* monoclinic BaCl$_{8}$Y$_{2}$ (C2/c): r2SCAN+rVV10 nearest neighbours (Y–Cl) 2.53 Å, nearest neighbours (Ba–Cl) 3.03 Å
* Tl3Cu2PaS6 (C2/m): r2SCAN+rVV10 nearest neighbours (Cu–S) 2.29 Å, nearest neighbours (Pa–S) 2.59 Å, nearest neighbours (Tl–S) 2.76 Å
* rhombohedral Cu$_{3}$F$_{12}$PdRb$_{2}$ (R$\bar{3}$m): r2SCAN nearest neighbours (Cu–F) 1.89 Å, nearest neighbours (Pd–F) 1.93 Å, nearest neighbours (Rb–F) 2.99 Å
* hexagonal Al$_{3}$IrTa$_{2}$ (P6$_{3}$/mmc): r2SCAN nearest neighbours (Ir–Al) 2.51 Å, nearest neighbours (Ta–Ta) 2.87 Å
* monoclinic CsGeScTe$_{3}$ (P2$_{1}$/m): r2SCAN+rVV10 nearest neighbours (Ge–Te) 2.66 Å, nearest neighbours (Sc–Te) 2.89 Å, nearest neighbours (Cs–Te) 3.78 Å
* C9H11ClCuN6 (Pmn21): r2SCAN+rVV10 nearest neighbours (N–H) 1.03 Å, nearest neighbours (C–H) 1.08 Å, nearest neighbours (C–N) 1.33 Å, nearest neighbours (Cu–N) 1.95 Å, nearest neighbours (H–Cl) 2.19 Å
* monoclinic F$_{4}$In$_{2}$Mg (C2/c): r2SCAN nearest neighbours (Mg–F) 1.99 Å, nearest neighbours (In–F) 2.34 Å
* monoclinic STe$_{2}$Y$_{6}$ (C2/m): r2SCAN+rVV10 nearest neighbours (Y–S) 2.69 Å, nearest neighbours (Y–Te) 3.12 Å
* tetragonal MgRu$_{2}$W (P4/mmm): r2SCAN nearest neighbours (W–Ru) 2.63 Å, nearest neighbours (Mg–Ru) 2.74 Å
* rhombohedral As$_{3}$SSc$_{8}$Se$_{4}$ (R$\bar{3}$m): r2SCAN nearest neighbours (Sc–S) 2.64 Å, nearest neighbours (Sc–As) 2.67 Å, nearest neighbours (Sc–Se) 2.78 Å
* CaPdUSe3 (P21/m): r2SCAN nearest neighbours (Pd–Se) 2.53 Å, nearest neighbours (U–Se) 2.80 Å, nearest neighbours (Ca–Pd) 3.03 Å
* hexagonal AuScZn (P$\bar{6}$m2): r2SCAN nearest neighbours (Au–Zn) 2.56 Å, nearest neighbours (Sc–Au) 3.01 Å
* trigonal MgMn$_{6}$Nb$_{4}$O$_{18}$ (P3): r2SCAN+U nearest neighbours (Mn–O) 1.84 Å, nearest neighbours (Nb–O) 1.85 Å, nearest neighbours (Mg–O) 2.01 Å
* orthorhombic CoCu$_{6}$Pd$_{5}$ (Immm): r2SCAN nearest neighbours (Co–Cu) 2.51 Å, nearest neighbours (Pd–Cu) 2.55 Å
* triclinic C$_{23}$H$_{16}$S (P$\bar{1}$): r2SCAN+rVV10 nearest neighbours (C–H) 1.08 Å, nearest neighbours (C–C) 1.37 Å, nearest neighbours (C–S) 1.74 Å
* tetragonal Ag$_{3}$AlCa$_{2}$Zn$_{4}$ (P$\bar{4}$m2): r2SCAN nearest neighbours (Ag–Zn) 2.56 Å, nearest neighbours (Zn–Al) 2.62 Å, nearest neighbours (Ca–Zn) 3.17 Å